Calculated properties

1. amorphous oxide with a metal composition of In:Ga:Zn = 1:1:2, Zn atom (with a share of the trapped electrons; neighbours O at 1.97, 2.01 and 2.49 Å; nearest metal Ga at 2.58 Å; 1.67 Å from the defect) at an O vacancy with one H 2.2 Å away (charge -1; as H on metal; the missing O was bonded to 2 Ga and 1 Zn; the metals nearest to the vacant site are Ga at 1.6 Å, Zn at 1.7 Å, Ga at 2.7 Å, Zn at 3.1 Å and Zn at 3.2 Å): r2SCAN ΔSCF (remark: not checked against measurements; a learned potential made the glass; metals trap two of the electrons, and in HSE06 such forms are almost never as stable as charge +1; includes a lasting rearrangement of the glass; without the cell's charged background, about 0.2 eV higher per unit of positive charge) Zn 2p binding energy relative to the average for zinc in the defect-free film 0.13 eV
2. adsorbed SiH3(NiPr2) on Si(110):H with every surface Si site bearing one H, adsorbed without dissociation, 0.80/nm²: r2SCAN+rVV10 shortest nonbonded Si···H distance between adsorbate Si and surface H 3.08 angstrom
3. B-Nb2O5 (C2/c), Ni on Nb's site: DFT-r2SCAN unpaired electron number in the q = +3 state 2, unpaired electron number in the q = +2 state 1, unpaired electron number in the q = +1 state 0.0, unpaired electron number in the q = 0 state 1, unpaired electron number in the q = -1 state 0.0, unpaired electron number in the q = -3 state 2
4. bare WC(0001), ending in W, ordered monolayer of the thiol C10H5F17S (R-SH → RS* + ½ H2, R = 1H,1H,2H,2H-perfluorodecyl), 2.73 molecules/nm², 1 per cell: BEEF-vdW on rev-vdW-DF2 geometries (remark: this kind of calculation missed its lab check; such changes were mostly too negative) WF shift vs. uncoated substrate -1.26 eV